Computed values

With PET-OMAD-S (machine-learned potential), we obtain for Li2CdLa3Pd3 (space group Amm2) a volume per atom of 22 Å³ per atom.

With GGA-PBEsol, we obtain for copper incorporated on the cadmium sublattice in cadmium zinc selenide Cd3Zn4Se7 (space group R3) (1 out of 6) a substitutional energy of 1.4 eV.

With r2SCAN+SOC, we obtain for TiWMoAl9 (space group Fmm2) a density of states N(E) averaged over approximately EF ± 0.4 eV of 0.327 states/eV per atom.

With r²SCAN, we obtain for V substituting for Mo in Mo3Zn (space group Pm-3n) (1 in 24) a density of states N(E) averaged over approximately EF ± 0.4 eV of 0.711 states/eV per atom.

Calculations on a sheet of titanium bromide TiBr2 (space group C2/m) (1L) with HSE06+D3 yield a calculated Eg of 0.7 eV.

With r²SCAN, we obtain for a neutral missing yttrium atom in yttrium indium oxide Y6In2O (space group Fm-3m) (supercell size: 36 atoms) a density of states N(E) averaged over approximately EF ± 0.4 eV of 0.859 states/eV per atom.

Calculations on a (11-20) slab of lanthanum yttrium phosphide LaYP2 (space group R-3m) (10.2 Å thick layer) with r2SCAN+SOC (remark: doubtful: it includes the strain energy of another functional's geometry) yield a surface energy σ of 1.4 J/m².

With r2SCAN+SOC, we obtain for the (101) surface of Ta5Rh4Pd (space group P4/mmm) (5.6 Å film) a vacuum work function of 4.2 eV.

Calculations on the strontium platinum tin arsenide SrPt2SnAs (space group P21/m) with PET-OMAD-S (machine-learned potential) yield a formation energy per atom of -0.8 eV atom⁻¹.

Calculations on Ba2SrCaSeS3 (space group Pm) with HSE yield a hole effective mass (harmonic mean over directions) of 0.535 m_e and an excess enthalpy over a mechanical mixture of P2/m Ba2SrCaSe4 and P2/m Ba2SrCaS4 of 3.784 meV atom⁻¹.

Calculations on sulfur incorporated on the chlorine sublattice (site 3 of 3) in a sheet of VNICl3 (16.7% S-doped) with LAK yield a calculated widest DOS gap near the Fermi level EF of 0.780 eV and a calculated occupied-unoccupied gap of 0.000 eV.

Calculations on a neutral gallium-on-antimony antisite (next to 4 Ga) in indium gallium antimonide InGa3Sb4 (space group Pmm2) (32-atom simulation cell, with respect to the elemental phases) with SCAN+rVV10 (remark: doubtful: it includes the strain energy of another functional's geometry) yield an energy of formation of 1.2 eV.

With PET-OMAD-S (machine-learned potential), we obtain for the (010) surface of Ba4Ag2N (space group P21/m) (7.7 Å film) (remark: doubtful: the cells may differ in a second way, such as a distortion that only some of them made, so their differences needn't come from the stated change) a surface energy σ of 0.1 J/m².

Calculations on titanium incorporated on the tantalum sublattice in intermetallic TaIr5Al4 (space group P4/mmm) (1 out of 4) with r²SCAN (remark: doubtful) yield a substitutional energy of -0.3 eV.

Calculations on an intermetallic SrYZn2Ga2(11-20) slab (space group P-3m1) (4.4 Å thick layer) with HSE (remark: doubtful) yield a vacuum work function of 3.4 eV.

With rVV10, we obtain for In4S2Se3Te (space group Pm) a volume per atom of 28 Å³ per atom.